Computed values

a-InGaZnO₄ model prepared by cooling at 270 K/ps, O atom (neighbours Ga at 1.89 Å (which has 4 O), In at 2.15 Å (6 O), In at 2.30 Å (5 O), In at 2.37 Å (4 O); 2.45 Å from the defect) at interstitial H (charge -1; as H on metal; nearest metals In at 1.9 Å, In at 1.9 Å, Zn at 2.9 Å, Ga at 3.1 Å and Zn at 3.7 Å)
functional: DFT (r2SCAN)
remark: not checked against measurements; a learned potential made the glass; usually not the lowest form at this charge; without the cell's charged background, about 0.2 eV higher per unit of positive charge; with the core hole its sign may differ
initial-state O 1s binding-energy shift (relative to its element's mean in the defect-free film): -0.09 eV
initial-state O 1s binding-energy shift (relative to the same atom without the defect): -0.47 eV